DFT results

Crystal & Case & Theory & Remark & Result \\
\hline
amorphous SiO2 with 4.1 OH per nm² & etch step (*O)SiF3 + HF(g) + H2O(g) → *OH + H2O(g) + SiF4(g) (HF breaking the last Si-O back bond, with H2O as the proton's relay; once the site has reacted with 2 HF), at a site where one Si atom starts bonded to F at 1.56, F at 1.57, F at 1.57, O at 1.60 Å, 1.45 nm² cell & RPBE//r2SCAN+rVV10 & not checked against measurements; one patch of a glass that a learned potential made; one site of one small amorphous model; the surface is metastable, as it has a lower form & co-adsorption energy of both molecules before reaction (negative if bound) -0.44 eV; reaction energy from the separated reactants to the separated products -0.48 eV; energy of the adsorbed products relative to the separated reactants, before desorption -0.28 eV; combined desorption energy of the two gas-phase products -0.19 eV \\
a-Si3N4 surface at coverages of 4.3 nm⁻² for NH2 and 4.3 nm⁻² for NH & etch step (*N)SiF3 + HF(g) + H2O(g) → *NH + H2O(g) + SiF4(g) (HF breaking the last Si-N back bond, with H2O as the proton's relay; once the site has reacted with 2 HF; the site also has a dative bond to *NH2), at the Si that starts bonded to F at 1.61, F at 1.61, F at 1.63, N at 1.72 and N at 2.15 Å, whose 1.72 Å bond breaks, 1.16 nm² cell & rev-vdW-DF2//r2SCAN+rVV10 & not checked against measurements; one patch of a glass that a learned potential made; one site of one small amorphous model; the surface is metastable, as it has a lower form & co-adsorption energy of the two reactant molecules (negative if bound) -1.10 eV \\
Si(111) capped by a monolayer of H, one on each topmost Si & etch step (*Si)2SiF2 + HF(g) + HF(g) → (*Si)SiF3 + *SiH + HF(g) (HF breaking the Si-Si back bond, with a second HF as the proton's relay; once the site has reacted with 1 HF), 1.15 nm² cell & HSE06-D3(BJ)//r2SCAN+rVV10 & not checked against measurements & co-adsorption energy of both molecules before reaction (negative if bound) -0.66 eV; reaction energy from the separated reactants to the separated products -1.03 eV; energy of the adsorbed products relative to the separated reactants, before desorption -1.24 eV; ΔE_des of the gaseous product 0.21 eV \\
H-Ge(110) surface with each top Ge atom singly terminated & etch step (*Ge)(*GeH)2GeF + HF(g) + H2O(g) → (*Ge)(*GeH)GeF2 + *GeH2 + H2O(g) (HF breaking the Ge-Ge chain bond, with H2O as the proton's relay), 1.36 nm² cell & r2SCAN+rVV10 & not checked against measurements & co-adsorption energy of the two reactant molecules (negative if bound) -0.97 eV; reaction energy from separated reactants to separated products 0.39 eV; reaction energy ΔE_r (free reactants to adsorbed products, desorption excluded) 0.06 eV; desorption energy E_des of the volatile product 0.33 eV \\